DFT results

r2SCAN predicts that WPtPd [Imm2, No. 44] has a ΔEf of -0.22 eV atom⁻¹.

BLYP predicts that Zr2Co2Pd [Immm, No. 71] (remark: doubtful: it includes the strain energy of another functional's geometry) has a ΔEf of -0.41 eV atom⁻¹.

PET-MAD-S 1.6+D3(BJ) (machine-learned potential) predicts that SrAt2 [P-3m1, No. 164] has a ΔEf of -1.75 eV atom⁻¹.

BEEF-vdW predicts that Rh5Sn [Cmmm, No. 65] (remark: doubtful: it includes the strain energy of another functional's geometry) has a ΔEf of -0.15 eV atom⁻¹.

mBEEF predicts that La2Ce2Au3Ga [Pmm2, No. 25] ((1+1) SL) (remark: doubtful: it includes the strain energy of another functional's geometry) has a ΔEf of -0.82 eV atom⁻¹.

BEEF-vdW predicts that ZrTiSSe3 [Cm, No. 8] (remark: doubtful: it includes the strain energy of another functional's geometry) has a ΔEf of -1.25 eV atom⁻¹.

HSE06 gives Ta3FeNi [Cmmm, No. 65] ((1+1) SL) (remark: doubtful: it includes the strain energy of another functional's geometry) a ΔEf of 0.02 eV atom⁻¹.

PET-OMAD-S (machine-learned potential) predicts that Ba2MgCu3P4 [P-4m2, No. 115] has a ΔEf of -0.64 eV atom⁻¹.